{"formula": "gaseous InCl3(AsH3)", "case": "name: (arsine)trichloroindium", "xc": "G0W0@ωB97X-D3(BJ)//ωB97X-D3(BJ)", "remark": "not checked against measurements", "BE of occupied level 2 (levels counted from the highest, degeneracies grouped) [eV]": 11.4, "BE of occupied level 3 (levels counted from the highest, degeneracies grouped) [eV]": 12.5, "BE of occupied level 4 (levels counted from the highest, degeneracies grouped) [eV]": 12.7, "BE of occupied level 5 (levels counted from the highest, degeneracies grouped) [eV]": 15.2, "BE of occupied level 6 (levels counted from the highest, degeneracies grouped) [eV]": 15.2, "BE of occupied level 7 (levels counted from the highest, degeneracies grouped) [eV]": 22.7}
{"formula": "gaseous SnMe(SiH3)", "case": "name: methyl(silyl)tin", "xc": "G0W0@ωB97X-D3(BJ)//ωB97X-D3(BJ)", "remark": "not checked against measurements", "BE of occupied level 2 (levels counted from the highest, degeneracies grouped) [eV]": 9.6, "BE of occupied level 3 (levels counted from the highest, degeneracies grouped) [eV]": 12.2, "BE of occupied level 4 (levels counted from the highest, degeneracies grouped) [eV]": 14.0, "BE of occupied level 5 (levels counted from the highest, degeneracies grouped) [eV]": 14.4, "BE of occupied level 6 (levels counted from the highest, degeneracies grouped) [eV]": 17.6, "BE of occupied level 7 (levels counted from the highest, degeneracies grouped) [eV]": 22.1}